When trigonal Pt₂Tl₃ intermetallic (P3̄m1) is calculated with DFT (LDA), the density of states within about 0.2 eV of the Fermi level is 0.229 states/eV per atom. When monoclinic silver rubidium potassium chloride (AgRbK₂Cl₄) (P2/m) is calculated with PET-MAD-S 1.6 (machine-learned potential), the bulk modulus is 19 GPa. We ran DFT-PBEsol on orthorhombic calcium magnesium copper oxide (CaMgCu₄O₆) (Pmm2) and found that its energy of formation is -1.4 eV/atom. When Al2TaC2 (Immm) (at 4.5 GPa) is calculated with HISS, the calculated band gap is 0.0 eV. We ran WC on CoNi7Si2Ge2 (Pm) and found that its density of states within about 0.4 eV of the Fermi level is 0.461 states/eV per atom. We ran DFT-PBEsol on Ag2InSbSe4 (F222) and found that its volume is 22 Å³/atom. When Hg2Zn5S7 (R3m) is calculated with DFT-r2SCAN, the energy of formation is -0.7 eV/atom. We ran DFT-PBEsol on monoclinic IrNi₃Ge₂Si₂ (Pm) (uniaxially strained by +2.4% along [001]) and found that its volume is 13 Å³/atom. When orthorhombic ordered In₀.₂₅Ga₀.₇₅As₀.₂₅Sb₀.₇₅ (Amm2) is calculated with DFT-r2SCAN, the onset of strong absorption (10 per μm) is 1.541 eV, the reflectance at 589 nm is 42.04 %, the refractive index at 589 nm is 4.204, the refractive index at 193 nm is 0.874 and the extinction coefficient at 193 nm is 2.362. We ran DFT-HSE06 on orthorhombic ordered RbCuS₀.₅Te₀.₅ (Amm2) and found that its calculated smallest direct gap is 2.586 eV and its hole mass (harmonic mean over directions) is 1.076 m_e. When orthorhombic ordered MnCl₀.₅I₂.₅ (Amm2) is calculated with r2SCAN+rVV10, the net moment is 1.0 μB/atom. We ran MACE-MPA-0 (machine-learned potential) on rhombohedral cadmium zinc telluride (Cd₅Zn₂Te₇) (R3m) and found that its energy of formation is -0.5 eV/atom. We ran PET-OMat-S (machine-learned potential) on monoclinic TiV₃Mn₄ intermetallic (C2/m) and found that its bulk modulus is 206 GPa. When monoclinic magnesium cadmium tin selenide (Mg₂CdSnSe₄) (C2) is calculated with DFT-HSE06 (remark: doubtful: it includes the strain energy of another functional's geometry), the energy of formation is -0.9 eV/atom. We ran DFT (LDA) on NbWGe2Si2 (C2/m) and found that its density of states within about 0.2 eV of the Fermi level is 0.264 states/eV per atom. When monoclinic hafnium indium fluoride (HfIn₂F₈) (C2/m) is calculated with DFT-HSE06 (remark: doubtful), the mean electron mass is 0.90 m_e. When rhombohedral La₃Au₃Sb₂AsH₃ (R3) is calculated with SCAN, the energy of formation is -0.9 eV/atom. We ran DFT-HSE06 on monoclinic scandium manganese chloride (ScMnCl₅) (C2/c) (udud magnetic order) and found that its largest spin moment on one atom is 4.285 μB and its energy relative to the parallel start is -2.079 meV per Mn atom. When orthorhombic TlPS₃ (Immm) is calculated with DFT-r2SCAN, the calculated smallest direct gap is 2.044 eV. We ran WC on B19 MoRh and found that its density of states within about 0.2 eV of the Fermi level is 0.796 states/eV per atom and its mean Fermi velocity is 5.037 10⁵ m/s. When orthorhombic iron silver fluoride (FeAg₃F₇) (Cmmm) (strained +5.4% in shear between [100] and [001]) is calculated with WC, the net moment is 0.4 μB/atom. We ran PET-OMat-S (machine-learned potential) on tetragonal yttrium chromium silicide (YCr₂Si₂) (I4/mmm) (ε_biax = -2% in the (001) plane) and found that its volume is 16 Å³/atom. When cubic TaPdCuIn intermetallic (F4̄3m) is calculated with DFT (LDA), the density of states within about 0.2 eV of the Fermi level is 0.486 states/eV per atom and the mean Fermi velocity is 4.439 10⁵ m/s. We ran EAM (force field) on cubic Mo₃Cu intermetallic (Pm3̄n) and found that its volume is 15 Å³/atom.